Compound, Space group, System, Theory, Result
InSbTeSe2, R3m, (0001) facet, DFT (r2SCAN), γ_surf 0.08 J m-2
SnAlAuTe4, Imma, -, HSE06+D3, magnetic moment per atom 0.00 μB/atom